{"formula": "InN(0001):H", "case": "reaction GaH(g) + H* → GaH2* (insertion in a surface bond) at a surface In atom, 75% H coverage of the top-layer atoms, lateral cell area 1.30 nm²", "xc": "r²SCAN+rVV10", "d(Ga–In) at the TS (bond formed) [Å]": 3.01, "d(Ga–H) at the TS (bond formed) [Å]": 1.60, "TS bond length of the In–H bond that is cleaved [Å]": 2.19, "lower bound on the imaginary frequency of the transition state [1/cm]": 120}